First-principles data

With r2SCAN+rVV10, we obtain for the Rh(111)/B6O(0001) interface (remark: this method failed a lab check: work of separation) a work of separation of 4.79 J/m^2.